Calculations on Cs4Ta2S11 in Pca21 with r2SCAN+rVV10 yield an energy of formation of -1.14 eV per atom.
Calculations on Cs2PbHf2O6 in I4/mmm with r²SCAN yield an energy of formation of -2.66 eV per atom.
Calculations on Sr2Pb2Ti3O10 in Fmm2 with r²SCAN yield an energy of formation of -2.89 eV per atom.
Calculations on Y2CI2 in R-3m with HSE06+D3 yield an energy of formation of -1.22 eV per atom.
Calculations on Zr2N2Po in P42/nmc with r²SCAN yield an energy of formation of -1.53 eV per atom.
With r²SCAN, we obtain for La3Zn3HfTaO12 in Ia-3 an energy of formation of -3.10 eV per atom.
Calculations on Ba2Ti3TaAs4O2 in Cmmm with GGA-PBEsol yield an energy of formation of -1.55 eV per atom.
With r²SCAN, we obtain for KLi2Ba2H5Cl2 in I4/mmm an energy of formation of -1.11 eV per atom.
With BEEF-vdW, we obtain for Tm2ZrNi2 in P-1 an energy of formation of -0.37 eV per atom.
With r²SCAN, we obtain for Ta28Sb5Se4 in P-42m an energy of formation of -0.17 eV per atom.
Calculations on AgBiS2 in P4/mmm with r2SCAN+rVV10 yield an energy of formation of -0.23 eV per atom. Measurements on AgBiS2 (phase not stated) find a formation enthalpy of -118.6 kJ/mol (298 K, EMF).
With r²SCAN, we obtain for Na3PtAg2Sn3 in Cmc21 an energy of formation of -0.24 eV per atom.
With r2SCAN+U, we obtain for AgFeW2O8 in P2/c an energy of formation of -1.86 eV per atom.
Calculations on Fe2CoAl8 in C2/m with r²SCAN yield an energy of formation of -0.18 eV per atom.
With r²SCAN, we obtain for CrZr2VN4 in P63/mmc an energy of formation of -1.34 eV per atom.
Calculations on LiBaAgTe2 in I-4m2 with r2SCANh yield an energy of formation of -1.27 eV per atom.
With r²SCAN, we obtain for Zr23O4N28 in P-43m (treated as non-magnetic) an energy of formation of -1.96 eV per atom.
With r²SCAN, we obtain for K2(NO2)(NO3) in P1 an energy of formation of -1.01 eV per atom.
Calculations on As6S5 in P1 with r2SCAN+rVV10 yield an energy of formation of -0.12 eV per atom.
With r2SCAN+rVV10, we obtain for GeSbSe2Br in R-3m an energy of formation of -0.33 eV per atom.
With r2SCAN+U, we obtain for K2BaV2(PO4)4 in C2/m an energy of formation of -2.67 eV per atom.
Calculations on NaNbTe2 in P-6m2 with r2SCAN+rVV10 yield an energy of formation of -0.75 eV per atom.
With r2SCAN+U, we obtain for PbCu7W8O32 in C2 an energy of formation of -1.72 eV per atom.
Calculations on Nb2O4(CO3) in P-1 with r²SCAN yield an energy of formation of -2.41 eV per atom.